Formula  Symmetry  Functional  DOS near EF (about ±0.4 eV) [states/eV per atom]
V16CdIr15  I4/mmm  AM05  0.968